DFT results

Task: estimate the one-shot HSE06 on r2SCAN+rVV10 orbitals and geometries result for a substrate-free HfO2 film with a thickness of 4 cation layers, cut parallel to the (001) plane of the polar Pca21 crystal (1 by 2 cell, polar axis c, positive face gains and negative face loses 1 O²⁻ per 52 Å² cell, face names follow the film's polarization when cut) (remark: not checked against measurements; the film left that phase as it relaxed, and what it became depends on the search; rough, as the bare film leaves this phase).
Answer: reaction energy per pair of charges placed on the surfaces, relative to the clean slab (negative if favourable) 0.633 eV

Q: What does DD-RSH-CAM give for the Na interstitial in h-boron nitride (P63/mmc) (remark: a lower state may be missing; this method missed its lab check)?
A: The (+/0) thermodynamic transition level above the valence band edge is 6.08 eV and the (+/0) thermodynamic transition level below the conduction band edge is 0.65 eV.

Q: What does transition-state theory on rev-vdW-DF2//r2SCAN+rVV10 give for triethylaluminium adsorbed on a full inhibitor layer of aniline (bound by aniline → C6H6N* + ½ H2; 2.6 per nm²), less one molecule per cell, on clean (110) facet of Mo (slab cell with a surface area of 1.54 nm²) (remark: not checked against measurements; with estimated vibrations)?
A: The activation energy for molecular desorption from the Arrhenius equation at 250 °C is 1.92 eV, the decadic logarithm of the molecular desorption rate constant in s⁻¹ at 150 °C is -3.0, the decadic logarithm of the molecular desorption rate constant in s⁻¹ at 250 °C is 1.4 and the decadic logarithm of the molecular desorption rate constant in s⁻¹ at 350 °C is 4.4.

Task: estimate the HSE06 on r2SCAN+rVV10 geometries result for NaCl-type AlN with titanium substituting for 4.17% of the cations and carbon for 4.17% of the anions (cell and ions relaxed to zero stress, single Al46Ti2C2N46 SQS cell) (remark: not checked against measurements).
Answer: ΔE_VBM with respect to the wurtzite phase (aligned at anion sites) 0.85 eV and CBO with respect to the wurtzite phase (anion-aligned, positive if higher than in wurtzite) -0.71 eV

Q: What does r2SCAN meta-GGA give for Au (Fm-3m) (in shear on (110) along [1-10], other stresses relaxed)?
A: The stiffness of the softest long-wavelength acoustic mode at a shear strain of 12.2% is 0.4 GPa.

Task: estimate the ωB97X-D3(BJ) result for the gas-phase ligand exchange BCl3 + AlH3 → BHCl2 + AlH2Cl.
Answer: length of the newly formed B–H bond in the first product 1.19 Å, Mayer bond order (MBO) of the newly formed B–H bond in the first product 0.98, first product's Hirshfeld charge on boron 0.16 e, newly formed Al–Cl bond distance in product 2 2.10 Å, Mayer bond index for the Al-Cl bond formed in the second product 1.18 and net charge on Al in the second product from Hirshfeld population analysis 0.52 e

Q: What does ωB97M-V/C-PCM//B3LYP-D4 with no outer waters and a literature proton hydration energy give for the aqueous half-reaction [CuBr(H2O)4]⁺ + e⁻ ⇌ [CuBr(H2O)3] + H2O (remark: the same calculation in ωB97M-V/SMD missed its lab check)?
A: The standard redox potential (vs. SHE) is 1.00 V.

Task: estimate the HSE06 hybrid DFT result for P21/c Hf0.5Zr0.5O2 co-doped with 6.25% Ga and 6.25% Sc on the cation sublattice, charge-compensated by vacancies on 3.12% of O sites (cell and ions relaxed to zero stress, single Hf14Zr14Ga2Sc2O62 SQS cell) (remark: not checked against measurements).
Answer: computed energy gap (counting any defect levels) 5.3 eV

Task: estimate the rev-vdW-DF2 result for free-standing monolayer 1H-NbS2 with one S vacancy in the upper face (47-atom periodic supercell).
Answer: work function (upper face) 6.08 eV

Q: What does RPBE//rev-vdW-DF2 give for the Langmuir–Hinshelwood step cyclo[C(CHC)CH(O)CHCHCHCH](a) + O(a) → cyclo[C(CHC)CH(O)CCHCHCH](a) + OH(a) over Ru(10-15) (remark: not checked against measurements)?
A: The ΔE of reaction with adsorbates at infinite separation is 1.17 eV.

Q: What does PBEsol on r2SCAN+rVV10 geometries give for a shorted capacitor of tetragonal (P4mm) PbTiO3 (001) between RuO2-ended SrRuO3(001) electrodes (17 cation planes thick, ending in PbO, cubic perovskite SrRuO3 strained to fit the film, abrupt single-domain model, with Sr in place of all the outermost cations at its top interface, polarized toward the top interface) (remark: not checked against measurements; carriers spilled into the film in r2SCAN+rVV10, so barriers and fields reflect a pinned band edge, not the interface)?
A: The through-thickness electric field in the film (positive along P, negative against it) is -3.8 MV/cm.

Task: estimate the r2SCAN meta-GGA result for cubic tantalum metal (Im-3m) (tensile loading in the [211] direction, uniaxial stress state).
Answer: lateral strain normal to both the tensile axis and [01-1] at 1% elongation -0.3 %, lateral strain normal to both the tensile axis and [01-1] at 2.5% elongation -0.7 %, lateral strain normal to both the tensile axis and [01-1] at 5% elongation -1.4 %, lateral strain normal to both the tensile axis and [01-1] at 7.5% elongation -2.0 %, lateral strain normal to both the tensile axis and [01-1] at 8.8% elongation -2.2 % and lateral strain normal to both the tensile axis and [01-1] at 10% elongation -2.3 %